First-principles data

When the gas-phase reaction SiI2(CH3)2 → SiI2CH3 + CH3 is calculated with PBE0-D3(BJ) (remark: not checked against measurements), the ΔH_298K of reaction is 355.4 kJ mol⁻¹ and the ΔS_rxn (298 K, 1 bar) is 171 J/(mol K).

When the gas-phase metathesis Si(CH3)3(N(CH3)2) + SiH2Cl2 → SiCl(CH3)2(N(CH3)2) + SiH2ClCH3 is calculated with ωB97M-V//ωB97X-D3(BJ) (remark: not checked against measurements), the 298 K reaction enthalpy is -35.5 kJ mol⁻¹, the reaction Gibbs energy ΔrG at 100 °C and 1 bar is -36.4 kJ mol⁻¹, the reaction Gibbs energy ΔrG at 200 °C and 1 bar is -36.6 kJ mol⁻¹, the reaction Gibbs energy ΔrG at 300 °C and 1 bar is -36.8 kJ mol⁻¹ and the reaction Gibbs energy ΔrG at 400 °C and 1 bar is -37.0 kJ mol⁻¹.

We ran r2SCAN-D4//ωB97X-D3(BJ) on the metathesis reaction TiBr4 + Al(CH3)2Cl → TiBr3Cl + Al(CH3)2Br in the gas phase (remark: not checked against measurements) and found that its 298 K reaction enthalpy is 1.7 kJ mol⁻¹.

We ran r2SCAN-D4//PBE0-D3(BJ) on the gas-phase reaction V(OtBu)4 → V(OH)(OtBu)3 + Me2C=CH2 (remark: not checked against measurements) and found that its ΔH_298K for the reaction is 81.9 kJ mol⁻¹.

When the gas-phase reaction CHF3 → CHF2 + F is calculated with PBE0-D3(BJ) (remark: not checked against measurements), the ΔH_298K of reaction is 514.6 kJ mol⁻¹ and the ΔS_rxn (298 K, 1 bar) is 155 J/(mol K).

When the gas-phase reaction Ru(EtCp)(dmpd) + HF → Ru(dmpd)F + EtCpH (dmpd: 2,4-dimethylpentadienyl) is calculated with ωB97M(2)//PBE0-D3(BJ) (remark: not checked against measurements), the ΔH_298K for the reaction is 240.6 kJ mol⁻¹.

We ran ωB97M-V//ωB97X-D3(BJ) on the gas-phase silylation Cu(acac)2 + SiH4 → Cu(SiH3)(acac) + Hacac (Hacac: acetylacetone (enol), acac: acetylacetonate) (remark: not checked against measurements) and found that its 298 K reaction enthalpy is 124.0 kJ mol⁻¹, its reaction Gibbs energy ΔrG at 100 °C and 1 bar is 99.8 kJ mol⁻¹, its reaction Gibbs energy ΔrG at 200 °C and 1 bar is 93.2 kJ mol⁻¹, its reaction Gibbs energy ΔrG at 300 °C and 1 bar is 86.5 kJ mol⁻¹ and its reaction Gibbs energy ΔrG at 400 °C and 1 bar is 79.9 kJ mol⁻¹.

We ran rev-vdW-DF2//PBE0-D3(BJ) on the gas-phase reaction Hdmap → CH3C(CH2)OH + HN(CH3)2 (Hdmap: 1-dimethylamino-2-propanol) (remark: not checked against measurements) and found that its ΔH_298K of reaction is 59.8 kJ mol⁻¹.

We ran ωB97M(2)//PBE0-D3(BJ) on the gas-phase reaction Mo(NEt2)6 → Mo(NHEt)(NEt2)5 + C2H4 (remark: not checked against measurements; a species has a lower, rearranged form) and found that its ΔH_298K for the reaction is 52.7 kJ mol⁻¹.

When the gas-phase reaction Al(CH3)I2 → Al(CH3)I + I is calculated with ωB97M-V//PBE0-D3(BJ) (remark: not checked against measurements), the ΔH_298K of reaction is 336.7 kJ mol⁻¹.

We ran ωB97M(2)//PBE0-D3(BJ) on the gas-phase reaction RhCl(CO)2 → Rh(CO)2 + Cl (remark: not checked against measurements) and found that its ΔH_298K of reaction is 370.5 kJ mol⁻¹.

When the gas-phase reaction CH3CH2OH + SiCl(OSiH3)3 → HCl + Si(OSiH3)3(OCH2CH3) (second reactant: a molecular model of a chloride; surface modeled: silica) is calculated with PW6B95-D3(BJ)//ωB97X-D3(BJ) (remark: not checked against measurements), the 298 K reaction enthalpy is -19.6 kJ mol⁻¹.

We ran PBE0-D3(BJ)//ωB97X-D3(BJ) on the gas-phase reaction MoO2Cl2 + C6H5OH → MoO2(OC6H5)Cl + HCl (second reactant: a molecular model of a phenolic hydroxyl; surface modeled: an oxidised carbon mask, or a resist) (remark: not checked against measurements) and found that its 298 K reaction enthalpy is 14.3 kJ mol⁻¹.

We ran optB88-vdW//PBE0-D3(BJ) on the gas-phase reaction Hf(CH3)2Cp2 → Hf(CH3)2Cp + Cp (remark: not checked against measurements) and found that its ΔH_298K of reaction is 415.4 kJ mol⁻¹.

When the gas-phase reaction Hf(CH3O)3Cp + B(OH)(OSiH3)2 → Hf(OB(OSiH3)2)(CH3O)3 + CpH (second reactant: a molecular model of boron's hydroxyl; surface modeled: silica) is calculated with PBE0-D3(BJ)//ωB97X-D3(BJ) (remark: not checked against measurements), the 298 K reaction enthalpy is 0.9 kJ mol⁻¹.

When the silyl-transfer reaction WBr5 + Si2H6 → W(SiH3)Br4 + SiH3Br in the gas phase is calculated with ωB97M-V//ωB97X-D3(BJ) (remark: not checked against measurements; strong spin-orbit coupling is left out), the 298 K reaction enthalpy is -29.3 kJ mol⁻¹, the reaction Gibbs energy ΔrG at 100 °C and 1 bar is -32.0 kJ mol⁻¹, the reaction Gibbs energy ΔrG at 200 °C and 1 bar is -32.3 kJ mol⁻¹, the reaction Gibbs energy ΔrG at 300 °C and 1 bar is -32.4 kJ mol⁻¹ and the reaction Gibbs energy ΔrG at 400 °C and 1 bar is -32.5 kJ mol⁻¹.

When the gas-phase reaction Zr(NMe2)3(StBu) → Zr(NMe2)3(SH) + Me2C=CH2 is calculated with CCSD(T)//PBE0-D3(BJ) (remark: not checked against measurements), the ΔH_298K for the reaction is 66.1 kJ mol⁻¹.

We ran PW6B95-D3(BJ)//ωB97X-D3(BJ) on the gas-phase reaction Hf(CH3O)3Cp + Si(O)(OSiH3)2 → Hf(OSi(OSiH3)2(cyclo[CHCHCHCHCH]))(CH3O)3 (second reactant: a molecular model of a silanone, which is an Si=O; surface modeled: silica) (remark: not checked against measurements) and found that its 298 K reaction enthalpy is -243.8 kJ mol⁻¹.

When Ir(CH2CHCH2)(CO)2 + H2 → IrH2(CH2CHCH2)(CO)2 (gas phase, oxidative addition) is calculated with r2SCAN-D4//ωB97X-D3(BJ) (remark: the same calculation in ωB97M-V missed its lab check on transition metals' reaction enthalpies), the 298 K reaction enthalpy is -33.3 kJ mol⁻¹.

When the gas-phase reaction ZnMe(NEt2) → ZnMe(NHEt) + C2H4 is calculated with r2SCAN-D4//PBE0-D3(BJ) (remark: not checked against measurements), the ΔH_298K for the reaction is 89.5 kJ mol⁻¹.

When the gas-phase reaction Al(CH3CH(CH2)CH3)I2 → AlI2 + CH3CH(CH2)CH3 is calculated with CCSD(T)//PBE0-D3(BJ) (remark: not checked against measurements), the ΔH_298K of reaction is 321.4 kJ mol⁻¹.

We ran ωB97M-V//ωB97X-D3(BJ) on the gas-phase silylation SiH3N(CH3)2 + SiH4 → Si2H6 + HN(CH3)2 (remark: not checked against measurements) and found that its 298 K reaction enthalpy is 53.2 kJ mol⁻¹, its reaction Gibbs energy ΔrG at 100 °C and 1 bar is 48.2 kJ mol⁻¹, its reaction Gibbs energy ΔrG at 200 °C and 1 bar is 46.6 kJ mol⁻¹, its reaction Gibbs energy ΔrG at 300 °C and 1 bar is 45.0 kJ mol⁻¹ and its reaction Gibbs energy ΔrG at 400 °C and 1 bar is 43.3 kJ mol⁻¹.

When the gas-phase reaction MoOBr2 → MoOBr + Br is calculated with r2SCAN-D4//PBE0-D3(BJ) (remark: not checked against measurements), the ΔH_298K of reaction is 375.1 kJ mol⁻¹.

We ran PW6B95-D3(BJ)//ωB97X-D3(BJ) on the gas-phase reaction Mo(CO)5 + cyclo[NHSiH2NHSiH2] → MoH(cyclo[NSiH2NHSiH2])(CO)5 (second reactant: a molecular model of a silazane ring of two Si; surface modeled: silicon nitride) (remark: not checked against measurements; a structure keeps a stray imaginary mode) and found that its 298 K reaction enthalpy is 32.7 kJ mol⁻¹.

When the gas-phase oxidative addition Ru(cod)(CO)2 + NH3 → RuH(NH2)(cod)(CO)2 (cod: 1,5-cyclooctadiene) is calculated with r2SCAN-D4//ωB97X-D3(BJ) (remark: the same calculation in ωB97M-V missed its lab check on transition metals' reaction enthalpies), the 298 K reaction enthalpy is 6.0 kJ mol⁻¹.

When the gas-phase reaction MoOF4 + Si(OH)(NH2)3 → MoO(OSi(NH2)3)F3 + HF (second reactant: a molecular model of a silanol on nitride; surface modeled: silicon nitride) is calculated with ωB97M-V//ωB97X-D3(BJ) (ωB97X-V for some structures) (remark: not checked against measurements; the new group bends back onto the metal, which a surface may not allow), the 298 K reaction enthalpy is -43.1 kJ mol⁻¹, the reaction Gibbs energy ΔrG at 100 °C and 1 bar is -27.7 kJ mol⁻¹, the reaction Gibbs energy ΔrG at 200 °C and 1 bar is -23.3 kJ mol⁻¹, the reaction Gibbs energy ΔrG at 300 °C and 1 bar is -18.9 kJ mol⁻¹ and the reaction Gibbs energy ΔrG at 400 °C and 1 bar is -14.5 kJ mol⁻¹.

When the gas-phase formation of Mo(OOH)Cl4 and HCl from MoCl5 and H2O2 by protonolysis is calculated with ωB97M-V//ωB97X-D3(BJ) (remark: this method missed its lab check on transition metals' reaction enthalpies), the 298 K reaction enthalpy is -29.7 kJ mol⁻¹, the reaction Gibbs energy ΔrG at 100 °C and 1 bar is -21.4 kJ mol⁻¹, the reaction Gibbs energy ΔrG at 200 °C and 1 bar is -19.5 kJ mol⁻¹, the reaction Gibbs energy ΔrG at 300 °C and 1 bar is -17.8 kJ mol⁻¹ and the reaction Gibbs energy ΔrG at 400 °C and 1 bar is -16.1 kJ mol⁻¹.

We ran ωB97M(2)//PBE0-D3(BJ) on the gas-phase reaction GaMe2Cl + HF → GaMeFCl + CH4 and found that its ΔH_298K for the reaction is -96.6 kJ mol⁻¹.

When the gas-phase reaction TiCp2Me2 + H2 → TiCp2HMe + CH4 is calculated with ωB97M-V//PBE0-D3(BJ) (remark: not checked against measurements), the ΔH_298K for the reaction is -48.9 kJ mol⁻¹, the ΔGr at 298 K and 1 bar is -59 kJ mol⁻¹, the ΔGr at 500 K and 1 bar is -64 kJ mol⁻¹ and the ΔGr at 700 K and 1 bar is -68 kJ mol⁻¹.

When the gas-phase silylation Co(acac)2 + SiH4 → Co(SiH3)(acac) + Hacac (Hacac: acetylacetone (enol), acac: acetylacetonate) is calculated with PW6B95-D3(BJ)//ωB97X-D3(BJ) (remark: not checked against measurements), the 298 K reaction enthalpy is 173.1 kJ mol⁻¹.

When the gas-phase reaction CH2F2 → CHF + HF is calculated with CCSD(T)//PBE0-D3(BJ) (remark: not checked against measurements), the ΔH_298K of reaction is 321.9 kJ mol⁻¹.

When the gas-phase reaction SiI3N(CH3)2 → SiI2N(CH3)2 + I is calculated with optB88-vdW//PBE0-D3(BJ), the ΔH_298K of reaction is 259.1 kJ mol⁻¹.